compound; symmetry; case; functional; remark; result
InGa4Sb5; Cm; zinc atom occupying a gallium lattice site (site 2 of 4), 1 in 12; SevenNet-0 (machine-learned potential); -; substitution energy 0.03 eV
Ga2TeSe; R3m; free-standing 2D crystal, 1 layer; PBEsol+D3; doubtful; E_vac − E_VBM 5.36 eV
La8Sn5Pb; I-4; -; PBEsol; -; "density 6.994 g/cc; mean nearest-neighbor separation 3.225 Å; unit cell dimension a 9.678 Å; c-axis length 9.694 Å; average distance d_avg from Pb to the 8 nearest atoms 3.373 Å; average distance d_avg from Sn to the 8 nearest atoms 3.352 Å"
Sc5AlN6; C2/m; carbon atom occupying a nitrogen lattice site (next to 6 Sc), 1 in 12; LDA; doubtful: it includes the strain energy of another functional's geometry; substitution energy 4.76 eV
rock-salt SnTe (001); -; 12.6 Å film; HSEsol; -; E_vac − E_VBM 4.20 eV
hexagonal close-packed Zr (0001); -; 12.9 Å film; r2SCAN; -; mean density of states in a window of roughly ±0.2 eV centred on E_F 1.149 states/eV per atom
1T-TiSe2; -; free-standing 2D crystal, 4 layers; LDA; -; cleaving energy 0.33 J/m²
Ge5Si7; R3; phosphorus atom occupying a silicon lattice site (next to 2 Ge and 2 Si), 7.14% P; PBEsol; -; "unit cell dimension a 6.761 Å; c-axis length 19.17 Å; average distance from the dopant site to its 4 nearest neighbors 2.371 Å; change in average atomic volume -0.314 %"
WMn2B4; Immm; (010) surface, 4.6 Å film; r2SCAN; -; net spin moment 0.66 μB/atom
Al2MnCu (110); P4/mmm; 7.9 Å film; WC; doubtful: it includes the strain energy of another functional's geometry; specific surface energy 1.71 J/m²
Ag4I3Br; Pm-3m; -; vdW-DF2; -; bulk elastic modulus 32 GPa
CdZnAs2S6; C2; -; rev-vdW-DF2; -; V/N 22.2 A^3/atom